Calculations on one Kr atom in SiO2 (amorphous, ordinary density, from bond switching) (at the TS, bottleneck of one cell, ring = 8 Si + 8 O, d(bottleneck center–nearest atom) = 2.04 Å in the unperturbed host, guest–host d_min = 2.70 Å for Kr···O) with r2SCAN+rVV10 (remark: the glass is a bond-switching model) yield a Bader charge of Kr of 0.02 e, a largest displacement of an atom of the glass of 0.70 Å and a strain energy of the glass of 0.93 eV.